Relaxed structures from a DFT study of the O vacancy at the threading mixed (a+c) dislocation in ZnO (P63mc)

They can include metastable forms and reference structures, such as a clean host or a free molecule. Learned potentials proposed many of the starting structures, and made any amorphous part.

The defect in the dipole's cell (O335Zn336), relaxed in r2SCAN:
671
Lattice="19.4025 -19.5811 2.2742 19.1206 19.5811 -3.3933 0 0 10.4225" pbc="T T T"
O 25.1 9.309 -2.072
O 17.099 12.111 -2.026
O 23.558 12.122 -1.976
O 15.585 15.011 -1.984
O 21.91 9.297 -1.947
O 20.347 12.105 -1.931
O 18.884 14.922 -1.837
O 22.129 14.926 -1.821
Zn 28.383 7.536 -1.662
Zn 13.82 10.279 -1.677
Zn 26.738 10.261 -1.569
O 17.641 17.738 -1.63
O 20.86 17.718 -1.618
Zn 29.932 4.977 -1.504
Zn 15.46 13.078 -1.489
Zn 25.18 7.486 -1.373
Zn 17.026 10.212 -1.438
Zn 23.525 10.259 -1.367
Zn 25.183 13.061 -1.389
Zn 26.909 4.74 -1.277
Zn 18.704 7.418 -1.312
Zn 21.969 7.455 -1.263
Zn 20.285 10.228 -1.328
Zn 18.713 13.019 -1.312
Zn 21.96 13.04 -1.281
Zn 17.245 15.83 -1.204
Zn 20.528 4.667 -1.097
Zn 23.76 4.681 -1.114
Zn 20.51 15.825 -1.138
Zn 35.72 0.901 -1.001
Zn 32.514 1.265 -1.015
Zn 28.887 2.087 -0.976
Zn 25.736 1.911 -0.867
Zn 19.268 18.622 -0.907
Zn 30.632 -0.536 -0.761
Zn 19.353 1.907 -0.822
Zn 22.549 1.903 -0.82
O 32.733 4.652 -0.742
Zn 21.325 -0.89 -0.488
Zn 24.518 -0.895 -0.513
Zn 27.681 -0.844 -0.527
O 8.441 1.941 -0.525
O 11.645 1.887 -0.54
Zn 34.537 3.722 -0.457
O 7.207 4.701 -0.299
O 31.697 -4.41 -0.15
Zn 26.577 -3.679 -0.179
Zn 13.005 0.564 -0.228
O 10.545 4.621 -0.137
O 9.024 7.468 -0.097
Zn 29.869 -3.578 0.006
Zn 3.631 0.917 0.015
Zn 6.835 0.934 0.002
Zn 10.019 0.881 -0.007
O 10.695 10.306 0.04
Zn 28.382 -6.449 0.137
Zn 17.034 -3.734 0.152
Zn 5.571 3.731 0.232
O 12.308 7.377 0.155
Zn 8.825 3.714 0.296
O 13.957 4.399 0.343
O 28.347 7.485 0.305
O 13.872 10.297 0.319
Zn 31.62 -6.343 0.447
O 30.045 4.693 0.357
Zn 7.357 6.536 0.422
O 26.692 10.274 0.4
Zn 12.123 3.573 0.505
O 15.478 7.355 0.475
O 15.506 13.112 0.502
Zn 31.674 3.624 0.65
Zn 10.594 6.464 0.591
O 25.161 7.475 0.596
O 17.062 10.228 0.551
O 23.503 10.275 0.607
O 25.133 13.104 0.585
Zn 15.584 -6.548 0.7
O 12.358 -4.702 0.657
O 33.828 -1.705 0.688
O 26.914 4.697 0.689
O 18.731 7.402 0.675
O 21.972 7.442 0.714
O 20.292 10.239 0.653
O 18.724 13.053 0.671
O 21.939 13.076 0.696
O 10.748 -7.468 0.831
O 17.254 4.545 0.772
Zn 30.015 6.619 0.839
Zn 12.235 9.27 0.779
O 17.264 15.888 0.786
O 20.492 15.88 0.846
Zn 33.319 -3.658 0.865
O 32.412 1.622 0.93
O 20.546 4.622 0.888
O 23.771 4.646 0.861
Zn 13.829 6.321 0.925
Zn 28.358 9.367 0.879
Zn 13.804 12.187 0.942
Zn 14.023 -9.313 0.975
O 35.678 1.035 0.992
O 28.914 1.969 0.992
Zn 14.056 -3.874 1.063
O 25.768 1.859 1.111
Zn 15.405 9.259 1.058
O 19.232 18.685 1.071
O 7.595 -7.471 1.212
Zn 12.43 -6.561 1.243
O 9.293 -4.682 1.224
O 30.632 -0.591 1.196
O 16.163 1.712 1.177
O 19.373 1.831 1.163
O 22.577 1.849 1.161
Zn 17.083 6.469 1.248
Zn 26.807 6.595 1.168
Zn 18.662 9.295 1.246
Zn 25.137 9.35 1.17
Zn 17.069 12.1 1.191
Zn 15.569 14.944 1.219
Zn 15.583 3.623 1.35
Zn 28.524 3.847 1.347
Zn 21.917 9.325 1.287
Zn 20.336 12.101 1.299
Zn 23.567 12.128 1.262
O 27.718 -0.931 1.447
Zn 35.511 -0.902 1.402
Zn 20.357 6.526 1.381
Zn 23.599 6.542 1.357
Zn 18.871 14.885 1.385
Zn 22.116 14.904 1.411
Zn 10.826 -9.304 1.456
O 6.195 -4.639 1.477
O 11.317 -1.941 1.519
O 14.908 -1.401 1.544
O 21.346 -0.962 1.496
O 24.554 -0.956 1.468
Zn 25.386 3.751 1.529
O 34.477 3.923 1.486
O 18.119 -1.023 1.556
Zn 32.493 -0.669 1.581
Zn 18.905 3.729 1.554
Zn 22.171 3.741 1.594
Zn 17.642 17.659 1.603
Zn 20.844 17.675 1.61
Zn 9.247 -6.561 1.729
O 4.952 -1.835 1.745
O 8.154 -1.822 1.656
O 12.964 0.588 1.729
Zn 10.943 -3.83 1.774
O 23.358 -3.753 1.778
O 26.623 -3.753 1.814
Zn 27.394 0.98 1.811
Zn 30.567 1.354 1.821
Zn 34.166 2.001 1.809
O 23.334 -14.887 1.947
O 20.137 -3.76 1.862
Zn 17.819 0.905 1.923
Zn 20.986 0.944 1.899
Zn 24.185 0.945 1.874
O 20.1 -14.895 2.027
O 21.904 -6.549 2.03
O 25.148 -6.543 1.997
O 29.952 -3.662 2.013
O 3.649 0.961 1.998
O 6.862 0.984 1.982
O 10.039 0.955 1.965
O 21.884 -12.12 2.107
O 25.137 -12.104 2.072
O 23.564 -9.331 2.093
O 26.83 -9.311 2.129
O 28.421 -6.491 2.125
O 16.968 -3.883 2.113
Zn 7.814 -3.709 2.096
Zn 14.848 0.626 2.096
O 16.914 -14.839 2.242
O 20.333 -9.347 2.211
O 18.692 -6.596 2.235
Zn 4.621 -3.722 2.228
Zn 22.96 -1.857 2.209
Zn 26.155 -1.858 2.206
Zn 29.365 -1.767 2.158
O 5.596 3.777 2.216
Zn 19.82 -18.69 2.328
O 18.666 -12.101 2.288
Zn 19.764 -1.859 2.271
Zn 13.031 -1.438 2.34
Zn 9.811 -0.968 2.345
O 8.869 3.779 2.286
Zn 16.579 -1.972 2.372
Zn 6.573 -0.919 2.424
O 7.38 6.573 2.405
Zn 21.743 -15.881 2.533
O 17.101 -9.345 2.503
O 31.679 -6.341 2.45
Zn 21.769 -4.648 2.523
Zn 24.986 -4.639 2.488
Zn 3.352 -0.938 2.467
O 12.206 3.673 2.509
Zn 28.276 -4.572 2.601
O 31.49 3.649 2.59
O 10.636 6.499 2.579
Zn 18.546 -15.904 2.659
Zn 23.525 -13.062 2.668
O 15.436 -12.118 2.661
Zn 25.197 -10.242 2.723
Zn 23.537 -7.449 2.67
Zn 26.777 -7.418 2.702
O 15.492 -6.547 2.664
Zn 18.633 -4.694 2.711
Zn 11.723 1.743 2.678
Zn 2.047 1.851 2.72
Zn 5.262 1.881 2.693
Zn 8.478 1.875 2.706
Zn 33.085 4.742 2.664
Zn 20.309 -13.08 2.77
Zn 21.978 -10.271 2.769
Zn 28.438 -10.237 2.821
Zn 20.352 -7.474 2.797
O 29.904 6.515 2.786
O 12.278 9.272 2.775
O 28.279 9.307 2.846
O 13.918 -9.307 2.939
Zn 30.031 -7.373 2.897
O 13.854 -3.665 2.925
O 33.394 -3.565 2.868
Zn 7.226 4.671 2.925
O 13.885 6.318 2.929
O 13.86 12.18 2.944
Zn 17.135 -13.048 3.039
Zn 18.777 -10.261 2.971
Zn 31.586 -4.431 3.029
Zn 17.164 -7.476 3.101
Zn 10.528 4.577 3.074
O 26.733 6.524 3.137
Zn 9.002 7.462 3.121
O 15.449 9.239 3.055
O 25.096 9.312 3.14
O 12.302 -12.066 3.19
O 12.334 -6.504 3.212
Zn 15.507 -4.659 3.209
O 17.121 6.429 3.238
O 18.685 9.274 3.231
O 17.107 12.098 3.184
O 23.559 12.123 3.235
O 15.614 14.973 3.223
Zn 15.582 -10.268 3.336
O 28.442 3.755 3.311
O 23.563 6.486 3.332
O 21.909 9.299 3.264
Zn 10.653 10.307 3.255
O 20.35 12.104 3.28
O 10.744 -9.285 3.421
O 35.467 -0.854 3.372
O 15.65 3.545 3.357
O 20.358 6.48 3.363
Zn 12.244 7.365 3.363
O 18.891 14.918 3.373
O 22.131 14.926 3.39
Zn 13.944 -13.096 3.486
O 32.477 -0.522 3.526
O 18.918 3.662 3.545
O 25.331 3.671 3.506
Zn 13.843 4.399 3.524
Zn 30.146 4.704 3.489
Zn 13.82 10.271 3.533
Zn 14.009 -7.459 3.579
O 22.145 3.671 3.577
Zn 28.383 7.495 3.555
Zn 26.743 10.25 3.641
O 17.639 17.731 3.588
O 20.86 17.717 3.594
O 9.167 -6.505 3.696
O 10.803 -3.702 3.737
Zn 15.417 7.347 3.687
Zn 15.467 13.051 3.728
Zn 12.423 -10.214 3.822
Zn 33.834 -1.861 3.845
O 27.327 0.893 3.795
O 30.505 1.233 3.767
O 34.182 2.109 3.787
Zn 25.173 7.489 3.84
Zn 17.028 10.203 3.774
Zn 23.523 10.261 3.845
Zn 25.186 13.058 3.822
Zn 12.512 -4.667 3.902
O 17.781 0.835 3.899
O 20.947 0.869 3.879
O 24.131 0.865 3.854
Zn 18.702 7.415 3.899
Zn 21.964 7.457 3.949
Zn 20.285 10.227 3.884
Zn 18.715 13.016 3.898
Zn 21.961 13.04 3.93
Zn 17.215 4.602 3.981
Zn 26.904 4.758 3.956
Zn 17.252 15.821 4.01
Zn 10.846 -7.442 4.079
O 7.729 -3.635 4.067
O 14.771 0.574 4.055
Zn 20.524 4.667 4.115
Zn 23.751 4.685 4.099
Zn 20.513 15.824 4.075
O 4.572 -3.664 4.206
O 19.718 -1.929 4.249
O 22.919 -1.923 4.188
O 26.126 -1.927 4.187
O 29.31 -1.906 4.16
Zn 35.706 0.906 4.21
Zn 32.435 1.397 4.171
Zn 28.833 2.07 4.248
O 19.818 -18.63 4.312
O 16.586 -2.094 4.348
O 12.953 -1.316 4.301
O 9.726 -0.88 4.331
Zn 25.725 1.912 4.335
Zn 19.265 18.618 4.304
O 3.304 -0.876 4.446
O 6.505 -0.847 4.404
Zn 30.71 -0.638 4.412
Zn 16.146 1.853 4.386
Zn 19.351 1.906 4.389
Zn 22.544 1.903 4.391
O 21.755 -15.835 4.512
Zn 7.64 -7.463 4.459
Zn 9.327 -4.714 4.472
O 21.711 -4.69 4.498
O 24.957 -4.677 4.472
O 18.542 -15.833 4.631
O 23.529 -13.026 4.646
O 23.513 -7.457 4.646
O 28.28 -4.621 4.6
O 33.027 4.88 4.618
O 20.295 -13.039 4.743
O 21.954 -10.252 4.742
O 25.2 -10.225 4.703
O 26.786 -7.427 4.689
Zn 6.193 -4.66 4.717
O 18.54 -4.746 4.677
Zn 21.327 -0.889 4.722
Zn 24.523 -0.895 4.697
Zn 27.697 -0.856 4.675
O 2.003 1.905 4.7
O 5.222 1.935 4.673
O 8.443 1.94 4.686
O 11.648 1.887 4.671
O 28.467 -10.222 4.811
O 20.292 -7.482 4.765
Zn 11.242 -2.07 4.761
Zn 14.884 -1.304 4.78
Zn 18.107 -0.908 4.777
Zn 34.652 3.78 4.757
O 18.73 -10.242 4.938
O 30.082 -7.377 4.899
Zn 8.12 -1.874 4.888
O 7.213 4.701 4.911
O 17.1 -12.986 4.999
Zn 23.336 -3.69 5.005
Zn 26.576 -3.687 5.032
Zn 4.927 -1.873 4.975
Zn 13.008 0.563 4.987
Zn 18.241 -17.733 5.078
O 17.078 -7.493 5.066
O 31.691 -4.433 5.058
Zn 20.143 -3.674 5.093
O 10.548 4.62 5.075
O 9.028 7.469 5.114
Zn 23.38 -14.919 5.178
Zn 25.133 -6.496 5.227
O 15.352 -4.762 5.165
Zn 29.861 -3.604 5.221
Zn 3.634 0.913 5.227
Zn 6.837 0.932 5.214
Zn 10.022 0.88 5.204
Zn 20.184 -14.931 5.262
Zn 21.934 -12.122 5.345
Zn 25.149 -12.106 5.302
O 15.517 -10.239 5.298
Zn 23.579 -9.304 5.327
Zn 21.917 -6.493 5.266
Zn 28.378 -6.461 5.349
O 10.697 10.307 5.252
O 13.899 -12.997 5.449
Zn 26.814 -9.293 5.356
Zn 17.034 -3.737 5.362
Zn 5.58 3.729 5.443
O 12.309 7.378 5.366
Zn 17.056 -14.88 5.472
Zn 18.768 -12.103 5.538
Zn 20.386 -9.314 5.453
O 13.9 -7.5 5.542
Zn 18.741 -6.526 5.475
Zn 8.829 3.712 5.507
O 30.148 4.668 5.544
O 28.35 7.487 5.522
O 13.873 10.298 5.53
Zn 31.801 3.749 5.568
O 13.958 4.401 5.554
Zn 7.362 6.535 5.634
O 26.693 10.275 5.611
Zn 17.198 -9.324 5.74
Zn 31.617 -6.362 5.659
Zn 12.125 3.573 5.718
O 15.479 7.357 5.686
O 15.503 13.118 5.719
O 12.328 -10.253 5.786
O 33.838 -1.772 5.842
Zn 10.596 6.464 5.802
O 25.168 7.472 5.811
O 17.062 10.231 5.763
O 23.504 10.275 5.82
O 25.131 13.105 5.796
Zn 15.593 -12.095 5.879
Zn 15.588 -6.567 5.912
O 12.344 -4.723 5.865
O 26.945 4.699 5.923
Zn 30.038 6.597 5.925
O 18.732 7.404 5.886
O 21.974 7.442 5.926
O 20.292 10.24 5.864
O 18.723 13.054 5.882
O 21.938 13.077 5.908
O 10.746 -7.488 6.044
Zn 33.342 -3.729 6.032
O 17.256 4.549 5.983
Zn 12.236 9.27 5.991
O 17.259 15.886 6
O 20.549 4.624 6.1
O 23.777 4.648 6.075
Zn 13.83 6.322 6.137
Zn 28.364 9.369 6.082
O 20.489 15.881 6.058
Zn 14.019 -9.332 6.182
O 35.654 1.01 6.203
O 28.897 1.958 6.216
O 32.287 1.984 6.152
Zn 13.803 12.186 6.156
Zn 14.048 -3.919 6.261
O 25.761 1.859 6.316
Zn 15.406 9.26 6.271
O 19.228 18.689 6.283
Zn 12.463 -12.072 6.447
O 7.596 -7.478 6.425
O 9.293 -4.689 6.435
O 30.688 -0.653 6.39
O 16.162 1.718 6.386
O 19.373 1.835 6.374
O 22.575 1.852 6.372
Zn 26.818 6.599 6.386
Zn 25.139 9.349 6.38
Zn 17.067 12.103 6.404
Zn 15.555 14.954 6.433
Zn 12.425 -6.58 6.456
Zn 28.591 3.86 6.507
Zn 17.084 6.472 6.46
Zn 18.662 9.297 6.458
Zn 21.917 9.326 6.499
Zn 20.335 12.102 6.51
Zn 23.567 12.128 6.473
Zn 35.485 -0.93 6.602
Zn 15.584 3.627 6.561
Zn 20.358 6.527 6.593
Zn 23.601 6.543 6.568
Zn 18.868 14.885 6.597
Zn 22.114 14.906 6.622
Zn 10.826 -9.331 6.661
O 6.197 -4.641 6.689
O 11.321 -1.948 6.73
O 21.35 -0.957 6.706
O 24.557 -0.952 6.679
O 27.725 -0.922 6.655
Zn 25.398 3.751 6.726
O 34.528 3.887 6.738
O 14.92 -1.376 6.76
O 18.127 -1.015 6.766
Zn 18.907 3.732 6.766
Zn 22.175 3.744 6.805
Zn 17.64 17.66 6.807
Zn 20.841 17.678 6.822
Zn 9.25 -6.57 6.938
O 8.156 -1.824 6.868
Zn 32.452 -1.064 6.9
O 12.962 0.587 6.942
Zn 30.564 1.257 6.921
Zn 10.943 -3.836 6.987
O 23.363 -3.749 6.989
O 26.628 -3.749 7.026
O 4.953 -1.836 6.956
Zn 27.377 0.986 7.029
Zn 34.134 1.969 6.969
O 18.195 -17.671 7.057
O 20.145 -3.751 7.072
Zn 17.817 0.91 7.133
Zn 20.985 0.948 7.11
Zn 24.181 0.948 7.085
O 20.139 -14.89 7.234
O 23.349 -14.887 7.156
O 21.912 -6.542 7.241
O 25.152 -6.54 7.208
O 29.957 -3.66 7.228
O 3.647 0.96 7.209
O 6.862 0.983 7.193
O 10.038 0.954 7.176
O 21.9 -12.116 7.318
O 25.144 -12.102 7.283
O 23.572 -9.328 7.304
O 26.833 -9.31 7.341
O 28.424 -6.491 7.337
O 16.974 -3.87 7.323
Zn 7.816 -3.712 7.306
Zn 14.846 0.634 7.309
O 17.012 -14.811 7.439
O 20.349 -9.334 7.422
O 18.706 -6.576 7.442
Zn 4.623 -3.724 7.44
Zn 22.963 -1.854 7.418
Zn 26.157 -1.855 7.41
Zn 29.345 -1.778 7.372
O 5.599 3.776 7.428
Zn 19.821 -18.697 7.54
O 18.704 -12.08 7.504
Zn 19.768 -1.852 7.482
Zn 13.043 -1.452 7.547
O 8.87 3.779 7.498
Zn 16.586 -1.961 7.58
Zn 9.816 -0.97 7.555
Zn 6.575 -0.92 7.635
O 7.381 6.575 7.617
Zn 21.766 -15.886 7.744
O 17.135 -9.3 7.707
O 31.68 -6.34 7.663
Zn 21.773 -4.643 7.734
Zn 24.989 -4.636 7.699
Zn 3.353 -0.939 7.679
O 12.207 3.674 7.721
O 15.519 -12.022 7.846
Zn 28.277 -4.575 7.814
Zn 33.261 4.797 7.838
O 10.637 6.5 7.79
Zn 18.598 -15.908 7.86
Zn 23.534 -13.063 7.88
Zn 25.202 -10.242 7.935
Zn 23.541 -7.446 7.881
Zn 26.779 -7.418 7.915
O 15.498 -6.524 7.876
Zn 18.639 -4.678 7.922
Zn 11.722 1.742 7.889
Zn 2.042 1.846 7.929
Zn 5.261 1.88 7.904
Zn 8.478 1.874 7.918
O 29.909 6.555 7.905
Zn 20.329 -13.079 7.983
Zn 21.986 -10.268 7.981
Zn 28.44 -10.237 8.034
Zn 20.358 -7.464 8.008
O 12.279 9.276 7.987
O 13.931 -9.277 8.148
Zn 30.032 -7.373 8.112
O 13.848 -3.652 8.115
O 33.387 -3.544 8.052
Zn 7.228 4.671 8.137
O 13.886 6.32 8.141
O 28.282 9.332 8.053
Zn 17.164 -13.021 8.238
Zn 18.792 -10.243 8.182
Zn 31.593 -4.431 8.247
O 13.858 12.188 8.156
Zn 17.178 -7.44 8.314
Zn 10.529 4.578 8.286
Zn 9.004 7.464 8.333
O 15.448 9.243 8.267
O 12.344 -12.009 8.406
O 12.333 -6.489 8.424
Zn 15.51 -4.633 8.419
O 26.754 6.524 8.358
O 18.683 9.278 8.443
Zn 15.617 -10.196 8.546
O 28.509 3.775 8.48
O 17.122 6.431 8.45
O 23.57 6.483 8.543
Zn 10.655 10.314 8.466
O 10.737 -9.267 8.626
O 35.45 -0.864 8.579
O 15.652 3.547 8.568
O 20.36 6.481 8.574
Zn 12.245 7.368 8.574
Zn 14.043 -12.908 8.735
O 25.342 3.664 8.707
Zn 13.844 4.4 8.735
Zn 14.014 -7.431 8.788
O 32.414 -0.635 8.769
O 18.92 3.663 8.757
O 22.151 3.672 8.788
O 9.161 -6.498 8.905
O 30.599 1.357 8.883
O 34.184 2.063 8.94
Zn 15.418 7.35 8.898
Zn 12.426 -10.163 9.032
O 10.802 -3.7 8.951
O 27.363 0.921 9.015
Zn 12.519 -4.652 9.118
Zn 33.86 -1.882 9.137
O 17.782 0.836 9.11
O 20.95 0.87 9.09
O 24.142 0.869 9.067
Zn 17.217 4.603 9.192
Zn 10.844 -7.427 9.289
O 7.727 -3.633 9.278
O 14.769 0.58 9.27
O 4.57 -3.662 9.418
O 22.917 -1.923 9.398
O 26.123 -1.919 9.391
O 29.303 -1.872 9.364
O 19.811 -18.635 9.524
O 19.716 -1.929 9.461
O 12.954 -1.316 9.511
O 9.724 -0.878 9.541
O 16.587 -2.092 9.557
O 6.503 -0.845 9.616
Zn 16.148 1.855 9.598
O 21.762 -15.839 9.724
Zn 7.639 -7.463 9.668
Zn 9.325 -4.71 9.683
O 21.71 -4.69 9.71
O 24.96 -4.672 9.683
O 3.301 -0.874 9.658
O 18.558 -15.848 9.839
O 28.287 -4.605 9.812
O 23.529 -13.027 9.859
O 25.201 -10.223 9.915
O 23.513 -7.455 9.858
O 26.79 -7.421 9.901
Zn 6.192 -4.659 9.928
O 18.537 -4.747 9.889
O 2.001 1.909 9.909
O 5.22 1.937 9.884
O 20.293 -13.045 9.959
O 21.952 -10.252 9.955
O 28.469 -10.218 10.023
O 20.289 -7.483 9.977
Zn 11.241 -2.065 9.971
Zn 14.886 -1.298 9.985
Zn 18.107 -0.907 9.99
O 30.085 -7.368 10.112
Zn 8.118 -1.872 10.098
O 17.089 -12.995 10.211
O 18.723 -10.242 10.152
Zn 23.335 -3.69 10.216
Zn 4.925 -1.871 10.186
Zn 18.225 -17.747 10.283
O 17.072 -7.488 10.282
Zn 20.141 -3.675 10.306
Zn 23.384 -14.92 10.392
Zn 25.133 -6.492 10.438
O 15.341 -4.744 10.374
Zn 20.196 -14.938 10.478
Zn 25.15 -12.104 10.514
O 15.514 -10.238 10.514
Zn 23.578 -9.303 10.539
Zn 21.915 -6.493 10.477
Zn 21.933 -12.123 10.556
Zn 26.815 -9.288 10.567
Zn 17.113 -14.883 10.704
O 13.894 -12.978 10.703
Zn 18.765 -12.105 10.744
Zn 20.383 -9.316 10.665
Zn 18.74 -6.526 10.691
O 13.9 -7.488 10.751
O 12.326 -10.222 10.997
Zn 17.198 -9.316 10.959
Zn 15.619 -12.074 11.124
Zn 12.45 -12.029 11.656
O 18.193 -17.67 12.261
